Simulation summary

compound & space group & system & method & γ$_{surf}$ [J m⁻²] \\
\hline
(1 0 0) YFeGe surface & I4/mmm, tetragonal & 4.0 Å thick film & PBEsol & 1.72 \\